First-principles data

Calculations on the aqueous cleavage of the Ge-O bond of GeH(GeH3)2-OH (a cluster model of germanium) by HF (3 further explicit waters, etchant at 1 mol/L, associative path) with ωB97M-V/SMD//B3LYP-D4 (remark: this method missed its lab check; the change with temperature is unreliable) yield an effective activation Gibbs energy at 80 °C (maximum rise above the lowest preceding minimum, reactants included) of 76.4 kJ/mol and a decadic logarithm of the Eyring–Polanyi rate per bond in s⁻¹ at 80 °C with etchant at 1 mol dm⁻³ of 1.6.